Computed values

formula, symmetry, case, method, remark, result
chalcopyrite cadmium silicon phosphide, -, -, PBEsol, -, wavenumber of the lowest-lying optical phonon at the Brillouin zone centre (negative if imaginary) 63.92 cm-1
LiTa2, #11, -, r2SCAN, -, wavenumber of the lowest-lying optical phonon at the Brillouin zone centre (negative if imaginary) 54.45 cm-1
BrClCs2I2Mg, #71, -, LDA, -, wavenumber of the lowest-lying optical phonon at the Brillouin zone centre (negative if imaginary) 32.36 cm-1; mean clamped-ion dielectric constant 3.510; directionally averaged long-wavelength refractive index 1.873
chalcopyrite silver aluminum sulfide, -, biaxially strained by +1.2% in the (001) plane, PBEsol, -, wavenumber of the lowest-lying optical phonon at the Brillouin zone centre (negative if imaginary) 34.84 cm-1; mean phonon thermal conductivity κph at a temperature of 300 K 1.173 W m⁻¹ K⁻¹; phonon thermal conductivity perpendicular to the c-axis at 300 K 1.236 W m⁻¹ K⁻¹; c-axis κ_lat at 300 K 1.048 W m⁻¹ K⁻¹; average lattice thermal conductivity of the isotopically pure crystal at 300 K 1.178 W m⁻¹ K⁻¹
FeMn5, #189, -, PET-OMat-S (machine-learned potential), -, wavenumber of the lowest-lying optical phonon at the Brillouin zone centre (negative if imaginary) 158.5 cm-1
PtAu2Cu4, I4/mmm, -, MACE-MPA-0 (machine-learned potential), -, wavenumber of the lowest-lying optical phonon at the Brillouin zone centre (negative if imaginary) 45.97 cm-1
HfS2Se4Zr2, #156, 6 GPa, r2SCAN+D3(BJ), -, wavenumber of the lowest-lying optical phonon at the Brillouin zone centre (negative if imaginary) 35.18 cm-1
oxygen, #136, -, rVV10, doubtful: two programs disagree under rVV10, wavenumber of the lowest-lying optical phonon at the Brillouin zone centre (negative if imaginary) 27.86 cm-1
SSeSn4Te2, #166, 1.5 GPa, PBEsol, -, wavenumber of the lowest-lying optical phonon at the Brillouin zone centre (negative if imaginary) 44.64 cm-1
Nb3S5Se, #156, -, rVV10, -, wavenumber of the lowest-lying optical phonon at the Brillouin zone centre (negative if imaginary) 20.22 cm-1
CuIn3Ni, #156, -, PBEsol, -, wavenumber of the lowest-lying optical phonon at the Brillouin zone centre (negative if imaginary) 93.19 cm-1; phonon-limited in-plane resistivity ρab at 300 K 6.243 μΩ·cm; e-ph resistivity at 300 K (I ∥ c) 8.929 μΩ·cm; λep 0.183; electronic mean free path ℓ at 300 K 23.15 nm
Ga7NSb6, I-4m2, on the lattice of Ga7NAs6, r2SCAN, -, wavenumber of the lowest-lying optical phonon at the Brillouin zone centre (negative if imaginary) -36.78 cm-1